DFT results

GW (G0W0@PBEsol) predicts that wurtzite ZnS (P63mc) (+2.25% uniaxial strain along [0001]) has a theoretical E$_{g}$ of 3.23 eV. Measurements on unstrained ZnS (2H, P63mc) find a band gap of 3.91 eV (2 K, gap at Gamma).

HSE06@PBE predicts that trigonal W$_{2}$MoS$_{4}$Se$_{2}$ (P3m1, no. 156) (uniaxial strain ∥ [0001]: +1%) has a theoretical E$_{g}$ of 1.22 eV.